Computed values

rhombohedral Zr4CN3 [R-3m] by PBEsol -> V/N 12.0 Å³ per atom
cubic ReTc3 [Pm-3m] by r2SCAN -> ρ_calc 13.84 g/cm^3, E_hull (compound itself excluded from the hull) 63 meV/atom, cohesive energy per atom 6.52 eV atom⁻¹, Fermi-level density of states 0.99 per eV per atom
Zn2SbI [I-42d] by DD-r2SCANH with spin-orbit coupling -> DD-r²SCANH Eg(min. direct) − Eg(fundamental) 0.00 eV
Zr2CN [R-3m] by r2SCAN+rVV10 -> E_form -1.58 eV atom⁻¹
monoclinic NaLi2Al3F12 [C2/c] by r2SCAN+rVV10 -> magnetic moment 0.00 μ_B/atom
orthorhombic SrZnSi2 [Cmcm] by r2SCAN+rVV10 -> ρ_calc 4.30 g/cm^3, E_hull (compound itself excluded from the hull) 30 meV/atom, cohesive energy per atom 3.70 eV atom⁻¹, Fermi-level density of states 0.23 per eV per atom
Tl5S2I [I4/mcm] by r2SCAN -> calculated bandgap energy 1.04 eV
rhombohedral ScHf3Ti2C [R3m] by r2SCAN -> calculated bandgap energy 0.00 eV